Calculated properties

TcSb2 [No. 58]; r²SCAN+rVV10; calculated bandgap energy: 0.00 eV
CoMn2F6 [P2/m]; the learned potential PET-OMATPES, at its own relaxed structure and not DFT's; MLIP-relaxed volume: 12.27 Å³ per atom; E_f (MLIP energies, MLIP-relaxed geometries): -2.654 eV/atom; ML-potential decomposition energy (negative if stable, all structures relaxed with the same potential): 56 meV/atom